First-principles data

Calculations on aqueous [Ga(C2H6O2)(H2O)4]³⁺ (octahedral, singlet, ligand bound by 2 alcohol OH, protonated at coordinated alcohol O ×2; ligand, in any protonation state: ethylene glycol) with B3LYP-D4/C-PCM with 12 explicit outer waters yield a mean bond length from Ga to the ligand's alcohol OH of 2.018 Å, an average Ga–O<sub>w</sub> bond distance of 1.988 Å, a number of H-bonds donated by the solute to the outer waters of 10 and a number of H-bonds accepted by the solute from the outer waters of 1.